[SevenNet-l3i5 (machine-learned potential)] Sr2Bi2O5 (No. 62), point defect Si_{Bi} (site 2 of 2), 1 in 8: substitutional energy = -3.35 eV